DFT results

bare Ru(0001), reaction [C6H17N2Si]* + Ru(dmpd)2 → dmpd* + [C6H17N2Si]Ru(dmpd)* (Ru(dmpd)2 = bis(2,4-dimethylpentadienyl)ruthenium) at a full inhibitor layer of bis(dimethylamino)dimethylsilane (bound by SiMe2(NMe2)2 → SiC6H17N2* + ½ H2; 1.9 per nm²), 1.57 nm² cell, gas at 10 Pa; transition-state theory on r²SCAN+rVV10 (remark: not checked against measurements; from a constrained structure, not a true saddle; the final products' energy is unknown; with estimated vibrations); log10 of the net rate per site in s⁻¹, ignoring competing reactions (150 °C) -34.9; log10 of the net rate per site in s⁻¹, ignoring competing reactions (250 °C) -28.8; log10 of the net rate per site in s⁻¹, ignoring competing reactions (350 °C) -24.6
clean (110) surface of tungsten, reaction SiH3(NiPr2) → SiH3* + NiPr2* (SiH3(NiPr2) = (diisopropylamino)silane) at a full inhibitor layer of butanethiol (bound by BuSH → C4H9* + S* + ½ H2; 2.7 per nm²), 1.48 nm² supercell, gas pressure 10 Pa; transition-state theory on rev-vdW-DF2//r²SCAN+rVV10 (remark: not checked against measurements; an unconfirmed saddle; the inhibitors move aside, over an unknown barrier; the product can fall back, so it assumes a further step that takes 1 s; with estimated vibrations); log10 of the net rate per site in s⁻¹, ignoring competing reactions (150 °C) -19.9; log10 of the net rate per site in s⁻¹, ignoring competing reactions (250 °C) -18.7; log10 of the net rate per site in s⁻¹, ignoring competing reactions (350 °C) -18.1
Si(100) (2×1) reconstructed surface with every dimer atom capped by one H, reaction HfCp(OMe)3 → Hf(C5H5)(OMe)2* + OMe* (opening one of the surface's Si-Si bonds; HfCp(OMe)3 = (cyclopentadienyl)trimethoxohafnium), 1.18 nm² supercell, gas pressure 10 Pa; transition-state theory on rev-vdW-DF2//r²SCAN+rVV10 (remark: this method missed its lab check on sticking probabilities; a lower path may exist; the product can fall back, so it assumes a further step that takes 1 s; with estimated vibrations); log10 of the net rate per site in s⁻¹, ignoring competing reactions (150 °C) -30.6; log10 of the net rate per site in s⁻¹, ignoring competing reactions (250 °C) -28.1; log10 of the net rate per site in s⁻¹, ignoring competing reactions (350 °C) -26.3; log10 of the net rate per site in s⁻¹, ignoring competing reactions (450 °C) -25.0
TiN (100), bare, reaction Ru(chd)(CO)3 → C9H7O3Ru* + H* (by C-H scission, with the H going to the surface's N; Ru(chd)(CO)3 = tricarbonyl(1,3-cyclohexadiene)ruthenium), 1.16 nm² supercell, gas pressure 10 Pa; transition-state theory on optB88-vdW//r²SCAN+rVV10 (remark: r2SCAN+rVV10 missed its lab check on sticking probabilities; the product can fall back, so it assumes a further step that takes 1 s; with estimated vibrations); log10 of the net rate per site in s⁻¹, ignoring competing reactions (150 °C) -12.9; log10 of the net rate per site in s⁻¹, ignoring competing reactions (250 °C) -13.3; log10 of the net rate per site in s⁻¹, ignoring competing reactions (350 °C) -13.6; log10 of the net rate per site in s⁻¹, ignoring competing reactions (450 °C) -13.8
amorphous SiO2 with 4.1 OH/nm², reaction O-[C2H6ClSi]* + MoCl5 → O-MoCl4* + [C2H6ClSi]Cl at a full inhibitor layer of dichlorodimethylsilane (bound by SiMe2Cl2 + H* → SiC2H6Cl* + HCl; 2.8 per nm²), 1.45 nm² supercell, gas pressure 10 Pa; transition-state theory on r²SCAN+rVV10 (remark: not checked against measurements; an unconfirmed saddle; one patch of a glass that a learned potential made; the slab has a lower form; with estimated vibrations); log10 of the net rate per site in s⁻¹, ignoring competing reactions (250 °C) -22.4; log10 of the net rate per site in s⁻¹, ignoring competing reactions (400 °C) -17.9; log10 of the net rate per site in s⁻¹, ignoring competing reactions (550 °C) -14.9
amorphous HfO2 with 6.7 OH per nm², reaction HfCp(OMe)3 → Hf(C5H5)(OMe)2* + OMe* (HfCp(OMe)3 = (cyclopentadienyl)trimethoxohafnium), 1.19 nm² cell, gas at 10 Pa; transition-state theory on r²SCAN+rVV10 (remark: this method missed its lab check on sticking probabilities; a lower path may exist; one patch of a glass that a learned potential made; the product can fall back, so it assumes a further step that takes 1 s; with estimated vibrations); log10 of the net rate per site in s⁻¹, ignoring competing reactions (150 °C) -4.5; log10 of the net rate per site in s⁻¹, ignoring competing reactions (250 °C) -3.5; log10 of the net rate per site in s⁻¹, ignoring competing reactions (350 °C) -2.8; log10 of the net rate per site in s⁻¹, ignoring competing reactions (450 °C) -3.7
amorphous Si3N4 with 4.3 NH2 and 4.3 NH per nm², reaction N-H* + MoCl5 → N-MoCl4* + HCl at a full inhibitor layer of octylphosphonic acid (bound by OctPO3H2 + NH2* → PC8H18O3* + NH3; 4.3 per nm²), 1.16 nm² cell, gas at 10 Pa; transition-state theory on rev-vdW-DF2//r²SCAN+rVV10 (remark: not checked against measurements; from a constrained structure, not a true saddle; its edge-sharing tetrahedra may be unusually reactive; one patch of a glass that a learned potential made; other bonds change too; the final products' energy is unknown; the slab has a lower form; with estimated vibrations); log10 of the net rate per site in s⁻¹, ignoring competing reactions (250 °C) -46.5; log10 of the net rate per site in s⁻¹, ignoring competing reactions (400 °C) -36.6; log10 of the net rate per site in s⁻¹, ignoring competing reactions (550 °C) -30.3
clean (110) surface of molybdenum, reaction benzaldehyde → C7H5O* + H* (by C-H scission), 1.12 nm² supercell, gas pressure 10 Pa; transition-state theory on rev-vdW-DF2//r²SCAN+rVV10 (remark: this method missed its lab check on sticking probabilities; assumes that the H is carried off); log10 of the net rate per site in s⁻¹, ignoring competing reactions (150 °C) 4.4; log10 of the net rate per site in s⁻¹, ignoring competing reactions (250 °C) 4.3; log10 of the net rate per site in s⁻¹, ignoring competing reactions (350 °C) 4.3; log10 of the net rate per site in s⁻¹, ignoring competing reactions (450 °C) 4.3